{"compound": "barium titanium oxide", "space_group": "Cmm2, #35", "system": "Tiᵢ×, biaxial ε∥ = +2.4% on (110), 30 atoms/cell", "method": "PBE", "largest displacement of a host atom [Å]": 0.604}
{"compound": "ordered Ta₀.₅Nb₀.₅N", "space_group": "Pmma, #51", "system": "Nᵢ×, 32-atom host supercell", "method": "PBE", "largest displacement of a host atom [Å]": 0.658}
{"compound": "scandium gallium oxide (ScGa₃O₆)", "space_group": "P-3m1, #164", "system": "Gaᵢ×, 30-atom host supercell", "method": "PBE", "largest displacement of a host atom [Å]": 1.090}
{"compound": "tetradymite-type Bi₂Se₂Te", "system": "Liᵢ×, 35-atom host supercell", "method": "r²SCAN+D3(BJ)", "largest displacement of a host atom [Å]": 0.314}
{"compound": "molybdenum iron cobalt phosphide (MoFeCo₂P₂)", "space_group": "P-62m, #189", "system": "Nᵢ×, 36-atom host supercell", "method": "PBE", "largest displacement of a host atom [Å]": 0.870}
{"compound": "CdZnO2", "space_group": "P3m1", "system": "neutral Cd interstitial, 36-atom cell", "method": "PBEsol", "largest displacement of a host atom [Å]": 2.171}
{"compound": "Fe₉CoPt₂ intermetallic", "space_group": "P2/m, #10", "system": "V_Fe× (site 6 of 6), 24-atom host supercell", "method": "r2SCAN", "largest displacement of a host atom [Å]": 0.078}
{"compound": "Ge3Si3N8", "space_group": "R3", "system": "neutral Si interstitial, 28-atom cell", "method": "r2SCAN", "largest displacement of a host atom [Å]": 0.659}
{"compound": "YNbO4", "space_group": "P2/c", "system": "neutral O vacancy (4-fold site), 24-atom cell", "method": "PBEsol", "largest displacement of a host atom [Å]": 0.098}
{"compound": "TaSiC₂", "space_group": "P3m1, #156", "system": "Hᵢ×, 32-atom host supercell", "method": "PBE", "largest displacement of a host atom [Å]": 0.045}
{"compound": "Al₄SiO₈", "space_group": "C2/m, #12", "system": "Alᵢ×, 26-atom host supercell", "method": "PBEsol", "largest displacement of a host atom [Å]": 1.664}
{"compound": "Ga₂AsBi", "space_group": "C222, #21", "system": "Gaᵢ×, 32-atom supercell, -1.5% in-plane biaxial strain, (110)-oriented in the ordered crystal's frame", "method": "PBE", "largest displacement of a host atom [Å]": 0.165}
{"compound": "InGaZnO4", "space_group": "R3m", "system": "neutral In interstitial, 28-atom cell", "method": "PBE", "largest displacement of a host atom [Å]": 1.435}
{"compound": "barium lead titanium oxide (BaPbTi₂O₆)", "space_group": "Pmm2, #25", "system": "Oᵢ×, 30-atom host supercell", "method": "PBEsol", "largest displacement of a host atom [Å]": 0.491}
{"compound": "Hf₄CNS₂", "space_group": "P-3m1, #164", "system": "Bᵢ×, 32-atom host supercell", "method": "PBE", "largest displacement of a host atom [Å]": 1.357}
{"compound": "ZrTi3Si4", "space_group": "Pm", "system": "neutral B interstitial, 32-atom cell", "method": "PBE", "largest displacement of a host atom [Å]": 0.243}
{"compound": "WMoRu6", "space_group": "P-6m2", "system": "neutral N interstitial, 24-atom cell", "method": "PBEsol", "largest displacement of a host atom [Å]": 0.130}
{"compound": "Na2CuF4", "space_group": "P21/c", "system": "neutral O interstitial, 28-atom cell", "method": "PBEsol", "largest displacement of a host atom [Å]": 1.772}
{"compound": "ordered GeS₀.₂₅Te₀.₇₅", "space_group": "Cm, #8", "system": "Fᵢ×, 32-atom host supercell", "method": "r2SCAN", "largest displacement of a host atom [Å]": 0.471}
{"compound": "TaMoS2Se2", "space_group": "P-6m2", "system": "neutral Cu interstitial, 24-atom cell", "method": "PBE+D3(BJ)", "largest displacement of a host atom [Å]": 0.239}
{"compound": "YSe", "space_group": "I4/mmm", "system": "neutral Y interstitial, under -2% of biaxial strain in the (001) plane, 32-atom cell", "method": "PBEsol", "largest displacement of a host atom [Å]": 0.700}
{"compound": "rock-salt yttrium monoantimonide", "system": "Sbᵢ×, 32-atom host supercell", "method": "PBEsol", "largest displacement of a host atom [Å]": 0.291}
{"compound": "Sn₂GeSiO₈", "space_group": "Cmm2, #35", "system": "Oᵢ×, 24-atom host supercell", "method": "PBEsol", "largest displacement of a host atom [Å]": 0.527}
{"compound": "hafnium aluminum carbide (Hf₅Al₂C₃)", "space_group": "R-3m, #166", "system": "Hfᵢ×, 30-atom host supercell", "method": "PBE", "largest displacement of a host atom [Å]": 2.545}
{"compound": "layered lithium cobaltate", "space_group": "R-3m, #166", "system": "Liᵢ×, 28-atom host supercell", "method": "PBEsol", "largest displacement of a host atom [Å]": 0.417}
{"compound": "iridium platinum palladium silicide (IrPtPd₂Si₄)", "space_group": "Pm, #6", "system": "Oᵢ×, 32-atom host supercell", "method": "r2SCAN", "largest displacement of a host atom [Å]": 0.517}
{"compound": "Ge2InSbTe5", "space_group": "P3m1", "system": "neutral O interstitial, 36-atom cell", "method": "rVV10", "largest displacement of a host atom [Å]": 1.052}
{"compound": "HfZrS4", "space_group": "P-3m1", "system": "neutral S interstitial, 36-atom cell", "method": "PBE+D3(BJ)", "largest displacement of a host atom [Å]": 1.038}
{"compound": "mixed-valence perovskite CsAuCl₃", "system": "Cuᵢ×, 30-atom host supercell", "method": "PBEsol", "largest displacement of a host atom [Å]": 1.332}
{"compound": "Sb₂SSeI₂", "space_group": "Pmn2₁, #31", "system": "Liᵢ×, 24-atom host supercell", "method": "PBE+D3(BJ)", "largest displacement of a host atom [Å]": 0.240}
{"compound": "Si5C2Ge3", "space_group": "R3m", "system": "neutral H interstitial, 30-atom cell", "method": "PBEsol", "largest displacement of a host atom [Å]": 0.920}
{"compound": "potassium copper oxide (KCuO)", "space_group": "I4/mmm, #139", "system": "Cuᵢ×, 36-atom host supercell", "method": "PBEsol", "largest displacement of a host atom [Å]": 0.062}